Calculated properties

Task: estimate the PBEsol result for barium magnesium phosphide (BaMg₅P₄) (No. 164).
Answer: conduction-band effective mass 0.41 m0

Task: estimate the GW (G0W0 from r²SCAN) result for ordered InTe₀.₅Se₀.₅ (No. 8).
Answer: calculated Eg 1.2 eV

Q: What does PET-OMAD-S (machine-learned potential) give for intermetallic MgZrCuAg (No. 216)?
A: The bulk modulus B0 is 99 GPa.

Q: What does r²SCAN+D3(BJ) give for Sb₂Se₂Te (No. 160) (-3% strain along the [0001] axis, no transverse cell relaxation)?
A: The calculated Eg is 0.4 eV.

Q: What does HISS+SOC give for ordered HgS₀.₈Te₀.₂ (No. 160)?
A: The calculated Eg is 0.0 eV.

Q: What does r2SCAN give for ordered Cd₀.₂₅Zn₀.₇₅O (No. 160) (lattice fixed to that of MgZn₃O₄)?
A: The mean nearest-neighbor separation is 1.935 Å and the mean distance d_avg of the 4 nearest atoms from the Cd site is 2.108 Å.

Task: estimate the r2SCAN result for yttrium silicide (Y₃Si₂) (No. 127) (lattice fixed to that of Sc₃Si₂).
Answer: mean nearest-neighbor separation 2.622 Å and average Y-site bond length (first coordination sphere) 2.855 Å

Q: What does LDA give for lanthanum yttrium scandium oxide (La₂YScO₈) (No. 8) (remark: doubtful)?
A: The conduction-band effective mass is 3.31 m0.